DFT results

Crystal  Space group  Case  Functional  Remark  Surface formation energy [J/m²]
Sc6Nb3C8  P-31m  (2-1-11) surface  r2SCAN meta-GGA  -  1.48
CaLu2O4 (calcium lutetium oxide)  Fd-3m, No. 227  (311) surface  r2SCAN meta-GGA  -  1.45
(110) ordered Ga0.25Al0.75Sb0.75As0.25 surface  Pmn21, No. 31  -  r2SCAN+rVV10  -  0.71
CuAu5In intermetallic  P21/m, No. 11  (001) surface  r2SCAN meta-GGA  -  0.83
CsTa2WS6 (cesium tantalum tungsten sulfide)  P63/mcm, No. 193  (0001) surface  r2SCAN meta-GGA  -  0.25
(100) ZnTeO4 surface  P2/c, No. 13  -  r2SCAN meta-GGA  -  0.92
Mg2SnTe3 (magnesium tin telluride)  P63/mmc, No. 194  (10-10) surface  r2SCAN+rVV10  -  0.50
AlGe2Se6  C222  (001) surface  r2SCAN+rVV10  -  0.14
Hf2Zr6N (hafnium zirconium nitride)  P-3m1, No. 164  (10-18) surface  r2SCAN meta-GGA  -  1.93
(101) double perovskite LiSr2OsO6 surface  -  -  r2SCAN meta-GGA  -  0.73
Ti6ZnAl  P-6m2  (20-21) surface  r2SCAN meta-GGA  -  1.90
(230) ZnBeAlPN4 surface  Pc, No. 7  -  r2SCAN meta-GGA  may be polar  1.93
Pr2RuI2 (praseodymium ruthenium iodide)  P-3m1, No. 164  (11-22) surface  r2SCAN+rVV10  perhaps lowered by a distortion  0.18
Li2Ag8Pb5Mg5S20  I-4  (301) surface  r2SCAN+rVV10  perhaps lowered by a distortion  0.58
Cs2TiTe3 (cesium titanium telluride)  Cmcm, No. 63  (110) surface  r2SCAN+rVV10  perhaps lowered by a distortion  0.27
ScWOs  Imma  (010) surface  r2SCAN meta-GGA  -  2.68